Simulation summary

## m-HfO2, Nb–Ca complex (NbHf–CaHf), charge -1, atom: Ca with 7 O at 2.20 to 2.39 Å, part of the defect
r2SCAN ΔSCF results
remark: such values missed their lab check, which had only other elements
ΔEB(Ca 2p) relative to Ca_Hf (q = -2): 0.37 eV
initial-state Ca 2p binding-energy shift with respect to the Ca_Hf defect with charge -2: 0.38 eV
final-state screening term in ΔEB(Ca 2p) relative to Ca_Hf(q = -2): -0.01 eV

## β-Ga2O3 (C2/m), Zr–Ca complex (ZrGa–CaGa), charge 0, on the Ga site with 6 O at 1.94 to 2.07 Å, atom: Ca with 6 O at 2.16 to 2.35 Å, part of the defect
r2SCAN ΔSCF results
remark: such values missed their lab check, which had only other elements
ΔEB(Ca 2p) relative to Ca_Ga (q = -1): 0.50 eV
initial-state Ca 2p binding-energy shift with respect to the Ca_Ga defect with charge -1: 0.52 eV
final-state screening term in ΔEB(Ca 2p) relative to Ca_Ga(q = -1): -0.02 eV

## monoclinic ZrO2 (P21/c), Ca–Al complex (CaZr–AlZr), charge -3, atom: Ca with 7 O at 2.22 to 2.49 Å, part of the defect
PBEsol ΔSCF on r2SCAN geometries results
remark: such values missed their lab check, which had only other elements
ΔEB(Ca 2p) relative to Ca_Zr (q = -2): 0.14 eV

## wurtzite GaN (P63mc), F–Ca complex (FN–CaGa), charge +1, atom: Ca with 3 N at 2.21 to 2.24 Å and 1 F at 2.22 Å, part of the defect
PBEsol ΔSCF on r2SCAN geometries results
remark: such values missed their lab check, which had only other elements
ΔEB(Ca 2p) relative to Ca_Ga (q = -1): 1.56 eV